Compound, Space group, Theory, Bulk modulus B0 [GPa]
Ba8IrAg2Au, P2/m, r2SCAN meta-GGA, 16
GeAsSe, C2/m, r2SCAN+rVV10, 27
ZrNbNiSi2, C2/m, r2SCAN meta-GGA, 186
AgAlSi3O8, P-1, r2SCAN meta-GGA, 79
Y2FePt3Si4, P-4m2, r2SCAN meta-GGA, 144
TiV4Al5, P4/mmm, r2SCAN meta-GGA, 115
Ca3AlP3, P21/c, r2SCAN meta-GGA, 55
Y3Ni2Pd, P4/mmm, r2SCAN meta-GGA, 92
Y2Pd3ZnSi4, P-4m2, r2SCAN meta-GGA, 132
TaNbAuC, R3m, r2SCAN meta-GGA, 214
CaIrInGa, C2/m, r2SCAN meta-GGA, 71
TiFeRuGe, F-43m, r2SCAN meta-GGA, 237